crystal, case, theory, result
fourth transition state in the aqueous cleavage of the Si-N bond of Si(NHSiH3)(NH2)2-NH2 (a cluster model of silicon nitride) by water, "3 further explicit waters, in pure water, associative path; at this point: Si-N breaks", ωB97M-V/SMD//B3LYP-D4, Wiberg bond order (WBO) of the silicon–nitrogen bond to the leaving group 0.13; IAO charge on the central Si atom 1.76 e; IAO partial charge of the leaving nitrogen atom -0.83 e
first transition state in the aqueous cleavage of the Si-N bond of Si(OPO(OH)2)(OH)2-NHSiH3 (a cluster model of nitride in phosphoric acid) by H3PO4, "3 further explicit waters, etchant at 1 mol/L, associative path; at this point: Si-O forms and 2 H transfers", ωB97M-V/SMD//B3LYP-D4, Wiberg bond order (WBO) of the silicon–nitrogen bond to the leaving group 0.54; IAO charge on the central Si atom 1.89 e; IAO partial charge of the leaving nitrogen atom -0.95 e; forming-bond Si–O Wiberg index 0.17
transition state of the first step of aqueous silicon–nitrogen bond cleavage by OH⁻ in the silicon nitride model compound SiF3–NHSi(OH)3, "3 further explicit waters, etchant at 1 mol/L, associative path; at this point: Si-O forms and H transfer", ωB97M-V/SMD//B3LYP-D4, Wiberg bond order (WBO) of the silicon–nitrogen bond to the leaving group 0.86; IAO charge on the central Si atom 2.04 e; IAO partial charge of the leaving nitrogen atom -1.23 e; forming-bond Si–O Wiberg index 0.11
first intermediate in the aqueous cleavage of the Si-N bond of SiF3-NHSiH3 (a cluster model of silicon nitride) by acetic acid, "3 further explicit waters, etchant at 1 mol/L, associative path; at this point: adduct", ωB97M-V/SMD//B3LYP-D4, Wiberg bond order (WBO) of the silicon–nitrogen bond to the leaving group 0.80; IAO charge on the central Si atom 1.98 e; IAO partial charge of the leaving nitrogen atom -1.20 e; Wiberg bond index of the newly formed Si–O bond 0.56
the first transition state in the aqueous cleavage of the Si-N bond of Si(OSiH3)(NH2)2-NHSiH3 (a cluster model of silicon oxynitride) by acid hydrolysis with H3O⁺, "3 further explicit waters, etchant at 1 mol/L, associative path; at this point: Si-O forms", ωB97M-V/SMD//B3LYP-D4, Wiberg bond order (WBO) of the silicon–nitrogen bond to the leaving group 0.80; IAO charge on the central Si atom 1.79 e; IAO partial charge of the leaving nitrogen atom -1.19 e; forming-bond Si–O Wiberg index 0.17
the fourth transition state in the aqueous cleavage of the Si-N bond of Si(NH2)F2-NH2 (a cluster model of silicon nitride) by HF with H3O⁺, "3 further explicit waters, etchant at 1 mol/L, its parts already together, associative path; at this point: H transfer", ωB97M-V/SMD//B3LYP-D4, Wiberg bond order (WBO) of the silicon–nitrogen bond to the leaving group 0.47; IAO charge on the central Si atom 1.94 e; IAO partial charge of the leaving nitrogen atom -0.76 e
second intermediate in the aqueous cleavage of the Si-N bond of Si(NH2)3-NHSi(CH3)3 (a cluster model of SiCN) by water (helped by H3PO4), "3 further explicit waters, etchant at 1 mol/L, associative path; at this point: adduct", ωB97M-V/SMD//B3LYP-D4, Wiberg bond order (WBO) of the silicon–nitrogen bond to the leaving group 0.71; IAO charge on the central Si atom 1.73 e; IAO partial charge of the leaving nitrogen atom -1.16 e; Wiberg bond index of the newly formed Si–O bond 0.70
second intermediate in the aqueous cleavage of the Si-N bond of Si(SiH3)(NH2)2-NHSiH3 (a cluster model of silicon-rich nitride) by water, "3 further explicit waters, in pure water, associative path; at this point: adduct", ωB97M-V/SMD//B3LYP-D4, Wiberg bond order (WBO) of the silicon–nitrogen bond to the leaving group 0.43; IAO charge on the central Si atom 1.39 e; IAO partial charge of the leaving nitrogen atom -0.95 e; Wiberg bond index of the newly formed Si–O bond 0.77
first transition state in the aqueous cleavage of the Si-N bond of SiF3-N(SiH3)2 (a cluster model of silicon nitride) by H3PO4 with H3O⁺, "3 further explicit waters, etchant at 1 mol/L, its parts already together, associative path; at this point: Si-O forms", ωB97M-V/SMD//B3LYP-D4, Wiberg bond order (WBO) of the silicon–nitrogen bond to the leaving group 0.81; IAO charge on the central Si atom 2.00 e; IAO partial charge of the leaving nitrogen atom -1.34 e; forming-bond Si–O Wiberg index 0.20
seventh intermediate in the aqueous cleavage of the Si-N bond of Si(NH2)3-NHSi(OH)3 (a cluster model of silicon nitride) by HF with H3O⁺, "3 further explicit waters, etchant at 1 mol/L, its parts already together, associative path; at this point: adduct", ωB97M-V/SMD//B3LYP-D4, Wiberg bond order (WBO) of the silicon–nitrogen bond to the leaving group 0.44; IAO charge on the central Si atom 1.78 e; IAO partial charge of the leaving nitrogen atom -0.95 e
the first intermediate in the aqueous cleavage of the Si-N bond of SiF3-NHSi(OH)3 (a cluster model of silicon nitride) by HF2⁻, "3 further explicit waters, etchant at 1 mol/L, associative path; at this point: adduct", ωB97M-V/SMD//B3LYP-D4, Wiberg bond order (WBO) of the silicon–nitrogen bond to the leaving group 0.77; IAO charge on the central Si atom 2.00 e; IAO partial charge of the leaving nitrogen atom -1.23 e
the fifth transition state in the aqueous cleavage of the Si-N bond of Si(NH2)3-N(SiH3)2 (a cluster model of silicon nitride) by H2SO4, "3 further explicit waters, etchant at 1 mol/L, its parts already together, associative path; at this point: 2 H transfers", ωB97M-V/SMD//B3LYP-D4, Wiberg bond order (WBO) of the silicon–nitrogen bond to the leaving group 0.45; IAO charge on the central Si atom 1.70 e; IAO partial charge of the leaving nitrogen atom -1.09 e